Computed values

With DFT-PBEsol, we obtain for InAl3Sb4 (Pmm2, orthorhombic) (-1.6% strain applied along the [100] axis) a strain energy Es of 1.798 meV/atom and a stress along the uniaxial loading direction (positive for tension) of -1.191 GPa.
Calculations on DyRu2P2 (I4/mmm, tetragonal) with DFT-PBEsol yield a magnetic moment per atom of 0.9 Bohr magnetons per atom.
With MACE-MPA-0 (machine-learned potential), we obtain for TiRuAl (P-62m) an enthalpy of formation of -0.6 eV atom⁻¹.
With DFT-PBEsol, we obtain for Al3GaSiO8 (Cm) a one-third of the trace of the high-frequency dielectric tensor of 3.269 and a direction-averaged n(0) of 1.808.
Calculations on Ru2Pt (P-62m) with DFT (r2SCAN) yield a V/N of 14 A^3/atom.
Calculations on Hg4S3Se (I4/mmm, tetragonal) with hybrid DFT (HSE06) yield a bulk elastic modulus of 76 GPa.
With rVV10, we obtain for Sn2O3 (C2/m, monoclinic) (under biaxial strain of +2% in the (001) plane, other dimensions fixed) a strain energy Es of 5.407 meV/atom and a direction-averaged in-plane stress σip (positive for tension) of 2.531 GPa.
Calculations on Sr8Co3Ru (Pm-3m, cubic) (in the unit cell of Sr8RuIr3) with MACE-MPA-0 (machine-learned potential) yield a lowest zone-center optical phonon frequency (negative if imaginary) of -33.62 cm^-1.
With hybrid DFT (HSE06), we obtain for CdInAlSe3Te (P1) (+3.6% uniaxial strain along [100], other dimensions held) a theoretical bandgap of 2.1 eV.
Calculations on Ga4PSb3 (P3m1, trigonal) with DFT (LDA) yield a theoretical bandgap of 0.0 eV.
Calculations on NiAs-type ScTe with hybrid DFT (HSE06) yield a theoretical bandgap of 0.0 eV.
With PET-MAD-S 1.6 (machine-learned potential), we obtain for Zn4Se3Te (P3m1, trigonal) an enthalpy of formation of -0.8 eV atom⁻¹.
Calculations on Ti2PtNiGe2 (R3m) (+1% uniaxial strain along [0001]) with DFT-PBEsol yield a lowest zone-center optical phonon frequency (negative if imaginary) of 110.2 cm^-1.
With DFT-PBEsol, we obtain for LiBSiS4 (I-4, tetragonal) an average electron effective mass of 0.49 m₀.
Calculations on SrNiP (P-6m2, hexagonal) with DFT (LDA) yield a theoretical bandgap of 0.0 eV.
With hybrid DFT (HSE06), we obtain for Sr2AuAl7 (P-4m2, tetragonal) a DOS within ~0.2 eV of EF of 0.190 states/eV per atom.